Simulation summary

Crystal & Method & Remark & Result \\
\hline
Co3Ni on amorphous HfO2 & r2SCAN meta-GGA & a learned potential made the glass & work function Φ of the detached electrode 4.350 eV; work per unit area to separate the interface without relaxation 2.008 J m⁻² \\
crystalline ScTaN2 on amorphous Al2O3 with 4.5 O/nm² between them & r2SCAN meta-GGA & a learned potential made the glass & work function Φ of the detached electrode 5.261 eV \\